Calculated properties

InMg<sub>3</sub>Pt<sub>2</sub> (space group #65) by DFT-r2SCAN -> states at the Fermi level 0.30 per eV per atom
LaPt<sub>2</sub>ScZn (space group #119) by DFT-r2SCAN -> states at the Fermi level 0.75 per eV per atom
Ac<sub>2</sub>MnO<sub>6</sub>Sc (space group #123) by r²SCAN+U -> states at the Fermi level 0.056 per eV per atom
CoMgSc<sub>3</sub> (space group #11) by DFT-r2SCAN -> states at the Fermi level 0.74 per eV per atom
CoLa<sub>3</sub>Sb (space group #221) by r²SCAN+rVV10 -> states at the Fermi level 0.64 per eV per atom
Ti3Ga4 (space group I4/mmm) by DFT-r2SCAN -> states at the Fermi level 0.70 per eV per atom
Ba<sub>2</sub>PtSi (space group #11) by DFT-r2SCAN -> states at the Fermi level 0.46 per eV per atom
MnZn<sub>5</sub> (space group #65) by DFT-r2SCAN -> states at the Fermi level 0.30 per eV per atom
MoCoZn2 (space group P4mm) by DFT-r2SCAN -> states at the Fermi level 0.29 per eV per atom
C<sub>2</sub>InSnTa<sub>4</sub> (space group #187) by DFT-r2SCAN -> states at the Fermi level 0.40 per eV per atom
vanadium arsenide (VAs) (space group #63) by DFT-r2SCAN -> states at the Fermi level 0.29 per eV per atom
AlCu<sub>2</sub>S<sub>2</sub>Se (space group #9) by DFT-r2SCAN -> states at the Fermi level 0.54 per eV per atom
Mn<sub>2</sub>Pt<sub>3</sub>Rh<sub>3</sub> (space group #47) by DFT-r2SCAN -> states at the Fermi level 0.72 per eV per atom
C<sub>3</sub>Mo<sub>4</sub>Ni<sub>3</sub>Sc<sub>2</sub> (space group #15) by DFT-r2SCAN -> states at the Fermi level 0.68 per eV per atom
CaP<sub>15</sub> (space group #2) by r²SCAN+rVV10 -> states at the Fermi level 0.29 per eV per atom
As<sub>4</sub>Ca<sub>2</sub>Ni<sub>3</sub>Pd (space group #115) by DFT-r2SCAN -> states at the Fermi level 0.52 per eV per atom